DFT results

* ZrNi2P2 (I4/mmm): HSEsol volume 12.5 Å³/atom